Within MACE-MPA-0 (machine-learned potential), AuSb3 (I4/mmm) is found to have a ΔE_f of 0.23 eV/atom.
Mn2SbBr (R3m) was studied in rev-vdW-DF2, where its mean density of states in a window of roughly ±0.2 eV centred on E_F equals 0.526 states/eV per atom, its Fermi velocity averaged over the Fermi surface equals 2.419 10⁵ m/s and its largest local spin magnetic moment μ_spin equals 3.015 Bohr magnetons.
Sn2GeSi3N8 (Pm) (biaxially strained by -2% in the (001) plane) was studied in PBEsol, where its longest Ge bond length in the first coordination shell equals 1.842 Å and its ε_zz (z normal to the (001) plane) equals 1.528 %.
Within PBEsol, SrPbTi2O6 (Pmm2) (biaxially strained by +1.6% in the (100) plane) is found to have a wavenumber of the lowest-lying optical phonon at the Brillouin zone centre (negative if imaginary) of 27.95 cm^-1, a mean high-frequency relative permittivity of 6.506 and a long-wavelength index of refraction (isotropic average) of 2.551. When Pb0.5Sr0.5TiO3 (alloy) is measured, the refractive index is 2.27 (film, at 532 nm).
Within PET-MAD-S 1.6 (machine-learned potential), YSc4N5 (I4/m) is found to have an average volume per atom of 12.0 Å3/atom.
Within PBEsol, Cd2Cl3Br (P-6m2) is found to have a mass density of 3.780 g/cm^3, a mean distance to the closest neighbouring atom of 2.552 Å, a lattice constant a of 4.515 Å, a c-axis lattice parameter of 10.23 Å and an average distance from the Cd site to its 5 nearest neighbors of 2.587 Å.
Er3SmFe8As8 (P4/mmm) was studied in PBE, where its ΔE_f equals -0.62 eV/atom.
ThCd2 (P6/mmm) was studied in PBEsol, where its average volume per atom equals 24.5 Å3/atom.